Computed values

Formula & Space group & Case & Functional & Remark & Aluminum-27 A-tensor principal value closest to zero [MHz] & Intermediate-magnitude principal component of A(²⁷Al) [MHz] & Aluminum-27 A-tensor principal value with the largest magnitude [MHz] \\
\hline
wurtzite AlN & P63mc & W on Al's site, charge 0, spin 3/2, about Cs symmetry, nucleus: Al with 4 N at 1.88 to 1.89 Å, 3.23 Å from the atom with the most spin & DFT-HSE06 & the ground state is unsure; the isotropic part lacks core polarization & 13.2 & 13.4 & 16.6 \\